First-principles data

compound; space group; case; method; result
La2ZnFeO6; C2/m; (111) surface; r2SCAN; adsorption energy of whole NH3 in r2SCAN -0.68 eV
Mg3BN3 (magnesium boron nitride); P63cm; -; r2SCAN; energy of formation -1.04 eV per atom
magnesium rhodium germanide Mg2RhGe; P63/mmc; -; r2SCAN; volume 17.3 Å³ per atom
Nb2Fe3Co; P63/mmc; -; r2SCAN; theoretical band gap 0.00 eV
HgZnSn2Sb4; I-4; (121) surface; RPBE; surface energy 0.24 J/m²
Mg15CuSi8O32; C2/m; -; r2SCAN0; theoretical band gap 4.95 eV
TaIrTe4 (tantalum iridium telluride); Pmn21; -; optB88-vdW; "density 8.99 g/cm³; energy above competing phases -34 meV/atom; states at Fermi level 0.19 per eV per atom"
CdHgOSe; Pca21; -; r2SCAN; volume 21.5 Å³ per atom
Zn2Co6CN (201) surface; P4/mmm; -; r2SCAN; surface energy 2.00 J/m²
CaMgP2O7 (calcium magnesium pyrophosphate); P-1; -; r2SCAN+U; volume 11.5 Å³ per atom
intermetallic Mg4Hg3In (010) surface; Pmmm; slab: large; the study of adsorption in BEEF-vdW (on RPBE's structures); "spread of the adsorption energy of Cl over BEEF-vdW's ensemble 0.27 eV; spread of the adsorption energy of OH over BEEF-vdW's ensemble 0.37 eV; spread of the adsorption energy of Cl less that of OH over BEEF-vdW's ensemble 0.14 eV"
intermetallic TaRu4Ga3; I4/mmm; -; r2SCAN+rVV10; energy of formation -0.52 eV per atom